TASK run on CdZn4Te4S (I-4) finished: hole eff. mass (directional harmonic avg.) = 0.334 m_0
r2SCAN+rVV10 run on nickel thioindate (NiIn2S4) (C2/m) (remark: doubtful) finished: hole eff. mass (directional harmonic avg.) = 1.133 m_0